DFT results

1. theta-CuGa2: r2SCAN meta-GGA formation energy -0.08 eV/atom
2. WMoSe4 (space group Pmma): r²SCAN+D4 formation energy -0.69 eV/atom
3. Rb3InP2 (space group R-3m): r²SCAN+rVV10 formation energy -0.41 eV/atom
4. Ba1 O6 Ra1 Sn2 (space group P-6m2): r2SCAN meta-GGA formation energy -2.40 eV/atom
5. Cd1 Tb2 Tl3 (space group Cmmm): DFT (PBEsol) formation energy -0.35 eV/atom
6. CaNb2O3(PO4)2 (space group C2/c): r2SCAN meta-GGA formation energy -2.85 eV/atom
7. Br5 Ce1 Li1 (space group I-4): r²SCAN+rVV10 formation energy -1.70 eV/atom
8. Mg3In3N2 (space group P-3m1): r2SCAN meta-GGA formation energy -0.43 eV/atom
9. Cu2 Li1 O4 V1 (space group I-4): r2SCAN meta-GGA formation energy -1.75 eV/atom
10. B2 Mo1 Ti1 (space group Pmc2_1): DFT (PBE) formation energy -0.81 eV/atom
11. RbVMoO6 (space group P1): HSE06 hybrid DFT formation energy -2.16 eV/atom
12. Cl1 Cs1 F1 I1 (space group Cm): r2SCAN meta-GGA formation energy -1.64 eV/atom
13. Al1 Lu2 Tc1 (space group Fm-3m): r²SCAN+rVV10 formation energy -0.27 eV/atom
14. Ir1 P1 Si1 (space group Pmn2_1): vdW-DF3-opt2 formation energy -0.60 eV/atom
15. Zn3ONBr (space group P3m1): r²SCAN+rVV10 formation energy -0.63 eV/atom
16. NaAlGe2O6 clinopyroxene: r2SCAN meta-GGA formation energy -2.25 eV/atom